crystal & space group & case & theory & remark & γ_surf [J/m²] \\
\hline
Zn3Sr & Pmmn & (100) surface plane, 10.7 Å slab & HISS & doubtful: it includes the strain energy of another functional's geometry & 0.8 \\
Pd6La2B & P-3m1 & (0001) surface plane, 15.9 Å slab & HSE06 & doubtful: it includes the strain energy of another functional's geometry & 0.9 \\
calcium metagermanate & C2/c & (001) surface plane, 10.7 Å slab & HSE06 & - & 0.8 \\
NiMg2O3 & P-3m1 & (11-20) surface plane, 6.0 Å slab & r2SCAN & - & 2.3 \\
ZnHgSe2 & Cm & (010) surface plane, 4.1 Å slab & r2SCAN+rVV10 & doubtful: it includes the strain energy of another functional's geometry & 0.3 \\
Al5Rh4Nb & P4/mmm & (110) surface plane, 8.3 Å slab & r2SCAN & - & 2.0 \\
CuAu2Sc3 & P4/mmm & (110) surface plane, 4.7 Å slab & SevenNet-0 (machine-learned potential) & - & 0.9 \\
Sc5BiTe4 & Immm & (010) surface, 11.7 Å film & HSE06 & doubtful: it includes the strain energy of another functional's geometry & 0.2 \\
RhRu & P-3m1 & (10-11) surface plane, 9.0 Å slab & vdW-DF2 & doubtful: it includes the strain energy of another functional's geometry & 2.2 \\
AgBa5 & P4/mmm & (110) surface plane, 8.8 Å slab & PBEsol & - & 0.4 \\
Y2Sc2CSb2 & I4/mmm & (100) surface, 6.7 Å film & PET-MAD-S 1.6 (machine-learned potential) & - & 1.2 \\
Ag2GeS2Te & Imm2 & (100) surface, 8.3 Å film & optB88-vdW & doubtful: it includes the strain energy of another functional's geometry & 0.4 \\